First-principles data

TPSS predicts that AlGa2As3 (I-4m2, tetragonal) (under uniaxial strain of +1% in the [110] direction) has a strain energy of 0.513 meV per atom and a uniaxial stress (+ tensile, − compressive) of 0.768 GPa.

PET-OMAD-S (machine-learned potential) gives Sn2GeSe3 (P-3m1, trigonal) (-1.5% (10-10) biaxial strain) a strain energy of 2.484 meV per atom and a mean in-plane stress σ_∥ (positive = tensile) of -1.078 GPa.

DFT-PBEsol predicts that SnTa3S6 (P63/mcm, hexagonal) (-2.4% (11-20) biaxial strain) has a strain energy of 12.07 meV per atom and a mean in-plane stress σ_∥ (positive = tensile) of -3.988 GPa.

SevenNet-0 (machine-learned potential) predicts that Pt3NiGe2Si2 (Pm) (+3.6% uniaxial strain along [010]) has a strain energy of 1.848 meV per atom and a uniaxial stress (+ tensile, − compressive) of 1.159 GPa.

PBE+D3(BJ) predicts that CuAu-ordered AlGaAs2 (P-4m2, tetragonal) (under uniaxial strain of -1% in the [001] direction) has a strain energy of 0.522 meV per atom and a uniaxial stress (+ tensile, − compressive) of -0.731 GPa.

DFT-PBE predicts that rhombohedral lithium niobate (R3c, rhombohedral) (+2.4% (11-20) biaxial strain) has a strain energy of 7.722 meV per atom and a mean in-plane stress σ_∥ (positive = tensile) of 4.698 GPa.

WC gives monoclinic silver carbonate (under uniaxial strain of -2.4% in the [010] direction) a strain energy of 2.175 meV per atom and a uniaxial stress (+ tensile, − compressive) of -2.402 GPa.

DFT-PBEsol predicts that Nb3TaP4 (C2, monoclinic) (-1.5% uniaxial deformation along [100], cell otherwise fixed) has a strain energy of 5.461 meV per atom and a uniaxial stress (+ tensile, − compressive) of -7.369 GPa.

PBE+D3 gives ZnMgO2 (P3m1, trigonal) (+1.5% equibiaxial strain in (0001), other strain components zero) a strain energy of 3.711 meV per atom and a mean in-plane stress σ_∥ (positive = tensile) of 4.123 GPa.

DFT (LDA) predicts that Ni4SiGe3 (Pmn21, orthorhombic) (under uniaxial strain of -3% in the [001] direction) (remark: doubtful) has a strain energy of 5.056 meV per atom.

MACE-MPA-0 (machine-learned potential) predicts that BaPbZr2O6 (I4mm) (-0.5% uniaxial strain along [100]) has a strain energy of 0.219 meV per atom and a uniaxial stress (+ tensile, − compressive) of -0.916 GPa.

PET-MAD-S 1.6+D3(BJ) (machine-learned potential) gives Al2Ga4SbPAs4 (C2, monoclinic) (+1% (001) biaxial strain) a strain energy of 1.483 meV per atom and a mean in-plane stress σ_∥ (positive = tensile) of 1.024 GPa.

rev-vdW-DF2 predicts that NbOCl3 (P42/mnm) (-3.6% biaxial strain in the (001) plane, other dimensions held) has a strain energy of 8.592 meV per atom and a mean in-plane stress σ_∥ (positive = tensile) of -1.621 GPa.

SevenNet-0 (machine-learned potential) gives Ni2Pt2GeSi3 (Pm, monoclinic) (+1.6% equibiaxial strain in (001), other strain components zero) a strain energy of 7.374 meV per atom and a mean in-plane stress σ_∥ (positive = tensile) of 4.993 GPa.

MACE-MPA-0 (machine-learned potential) gives AlGa2InO6 (Cm, monoclinic) (under uniaxial strain of -1% in the [001] direction) a strain energy of 0.747 meV per atom and a uniaxial stress (+ tensile, − compressive) of -2.109 GPa.

PET-OMat-S+D3(BJ) (machine-learned potential) predicts that a two-dimensional (2D) nanosheet of Bi2Te2Se (biaxial strain ε_∥ = -1%) has a strain energy of 1.398 meV per atom and a mean in-plane 2D stress (positive = tensile) of -0.715 N/m.

PET-OMat-S (machine-learned potential) gives Ge3Si3N8 (P-6, hexagonal) (+3% uniaxial deformation along [0001], cell otherwise fixed) a strain energy of 13.80 meV per atom and a uniaxial stress (+ tensile, − compressive) of 12.34 GPa.

DFT-PBEsol gives Ti3SeS2 (Cm) (-1.6% uniaxial strain along [100]) a strain energy of 3.747 meV per atom and a uniaxial stress (+ tensile, − compressive) of -5.060 GPa.

SevenNet-0 (machine-learned potential) gives RuHfBa2O6 (P4/mmm, tetragonal) (-0.8% (001) biaxial strain) (remark: not the ground state) a strain energy of 1.627 meV per atom and a mean in-plane stress σ_∥ (positive = tensile) of -2.317 GPa.

PET-OMAD-S (machine-learned potential) predicts that AlGa7P3As5 (Pm, monoclinic) (+1% (001) biaxial strain) has a strain energy of 2.082 meV per atom and a mean in-plane stress σ_∥ (positive = tensile) of 1.511 GPa.

Tersoff (force field) gives silica (SiO2) (P6222, hexagonal) (shear strain of +1.5% between the [11-20] and [1-100] directions) a strain energy of 0.365 meV per atom and a shear stress component of 0.546 GPa.

DFT-PBEsol gives a two-dimensional (2D) nanosheet of PtSnSe2S2 (biaxial strain ε_∥ = +3%) a strain energy of 20.11 meV per atom and a mean in-plane 2D stress (positive = tensile) of 2.634 N/m.

r²SCAN+D3(BJ) gives Bi2Sb4Te9 (P-3m1, trigonal) (-3% (0001) biaxial strain) a strain energy of 14.74 meV per atom and a mean in-plane stress σ_∥ (positive = tensile) of -2.430 GPa.

MACE-MPA-0 (machine-learned potential) predicts that MnFeIn4O8 (F-43m) (-1% biaxial strain in the (001) plane) (remark: not the ground state) has a strain energy of 1.494 meV per atom and a mean in-plane stress σ_∥ (positive = tensile) of -1.747 GPa.

PBE+D3(BJ) predicts that LuCsS2O8 (C2/m, monoclinic) (+1.5% (100) biaxial strain) has a strain energy of 1.333 meV per atom and a mean in-plane stress σ_∥ (positive = tensile) of 0.716 GPa.

DFT-PBEsol gives NbRhBa3O7 (I4mm, tetragonal) (+2.4% equibiaxial strain in (100), other strain components zero) a strain energy of 13.37 meV per atom and a mean in-plane stress σ_∥ (positive = tensile) of 5.924 GPa.

DFT-PBE predicts that SnHf4GeSi2O16 (P-4m2, tetragonal) (-0.75% (001) biaxial strain) has a strain energy of 1.616 meV per atom and a mean in-plane stress σ_∥ (positive = tensile) of -2.626 GPa.

MACE-MPA-0 (machine-learned potential) gives Ti2HfBa3O9 (Amm2, orthorhombic) (under uniaxial strain of +2% in the [001] direction) a strain energy of 2.461 meV per atom and a uniaxial stress (+ tensile, − compressive) of 2.720 GPa.

MACE-MPA-0 (machine-learned potential) predicts that MoSi3C4 (Cm) (-3% uniaxial strain along [001], other dimensions held) has a strain energy of 10.46 meV per atom and a uniaxial stress (+ tensile, − compressive) of -10.30 GPa.

PET-OMat-S+D3(BJ) (machine-learned potential) gives PtHfSi (Pnma, orthorhombic) (+0.5% (001) biaxial strain) a strain energy of 0.919 meV per atom and a mean in-plane stress σ_∥ (positive = tensile) of 1.842 GPa.

SevenNet-0 (machine-learned potential) gives AuGaAl (F-43m) (+1.5% biaxial strain in the (001) plane) a strain energy of 0.810 meV per atom and a mean in-plane stress σ_∥ (positive = tensile) of 0.509 GPa.

DFT (r2SCAN) gives silver selenide (Ag2Se) (Fm-3m, cubic) (-1.2% (001) biaxial strain) a strain energy of 0.105 meV per atom and a mean in-plane stress σ_∥ (positive = tensile) of -0.080 GPa.